Simulation summary

According to hybrid DFT (HSE06), a N dopant on an O site adjacent to a N dopant on an O site in monoclinic zirconium oxide (P21/c, #14) (charge +1, spin 1/2, on the O site with 3 Zr at a mean 2.09 Å and the O site with 3 Zr at a mean 2.09 Å, about C1 symmetry, nucleus: Zr with 6 O at 2.04 to 2.30 Å and 1 N at 2.22 Å, 3.07 Å from the atom with the most spin) has a f-orbital spin population in the atom's PAW sphere of 0.001 electrons.
At the hybrid DFT (HSE06) level, a Sr dopant on a Ga site in wurtzite gallium(III) nitride (charge 0, spin 1/2, about Cs symmetry, nucleus: Sr with 5 N at 2.31 to 3.05 Å, part of the defect, 2.32 Å from the atom with the most spin) shows a f-orbital spin population in the atom's PAW sphere of 0.004 electrons.